DFT results

* Ac$_{2}$MoO$_{6}$Sr in P2$_{1}$/c, element: Sr: harmonic phonons (r2SCAN+U, with PBEsol+U's Born charges) r2SCAN+U rms vibrational amplitude of Sr per Cartesian direction at 0 K 0.0375 angstrom, r2SCAN+U rms vibrational amplitude of Sr per Cartesian direction at 298 K 0.079 angstrom